GGA-PBEsol predicts that Cs2Te (caesium telluride) (P63/mmc, no. 194) has a volume of 46.1 Å³ per atom.
CHGNet 0.3.0 (machine-learned potential) predicts that ordered GaP0.6As0.4 (R3m, no. 160) (+1% [0001] uniaxial strain) has an energy relative to the unstrained cell of 0.428 meV/atom and a uniaxial stress, positive in tension of 0.617 GPa.